DFT results

Ba3TaVO8 in P-3; r²SCAN; net magnetization: 0.00 Bohr magnetons per atom
BaAlGe in P-6m2; r²SCAN; net magnetization: 0.00 Bohr magnetons per atom